Calculated properties

MgHf<sub>2</sub>Ir<sub>3</sub>(110) surface in #123, 8.9 Å film by PBEsol => surface energy 2.0 J/m2
ZnSnBi<sub>2</sub>(110) surface in #122, 9.1 Å film by PBEsol => surface energy 0.4 J/m2